| Crystal | Symmetry | Case | Theory | Remark | Ionization potential (IP) [eV] | observed |
|---|---|---|---|---|---|---|
| Pb₂SO | - | sheet | DFT-PBE | - | 4.18 | - |
| TaNbO5 | P21/m | (010) surface, 7.7 Å film | r2SCAN+D3(BJ)-ATM | - | 6.75 | - |
| tetragonal PbSn₄Se₅(110) slab | I4/mmm | 12.0 Å film | r2SCAN+rVV10 | - | 4.12 | - |
| SnSSe | - | sheet | DFT-r2SCAN | doubtful | 6.41 | - |
| CuPt-ordered In₂PAs(112̄0) slab | R3m | 8.4 Å film | revPBE | - | 4.94 | - |
| 4H-Ge(0001) slab | - | 20.0 Å film, hydrogen-capped | DFT-PBEsol | - | 4.17 | - |
| rhombohedral ScAlO₃(112̄0) slab | R3c | 7.7 Å film | DFT-PBEsol | - | 6.58 | - |
| α-SnO | P4/nmm | sheet, 1 layer | rev-vdW-DF2 | - | 5.60 | SnO (P4/nmm): ionisation energy 4.65 eV (film, p-type, measured in air, photoelectron spectroscopy in air) |